Computed values

Calculations on an O_P-Cd_Ga pair in 3C-GaP (charge 0, atom: Cd with 3 P at 2.50 Å and 1 O at 2.59 Å, part of the defect) with r2SCAN yield a Bader charge of Cd (ground state) of 0.66 e.